Ag (111) in contact with scheelite-type SrMoO4 (112) was studied in r²SCAN+rVV10 with HSE06 band edges, where its n-type Schottky barrier height equals 1.21 eV.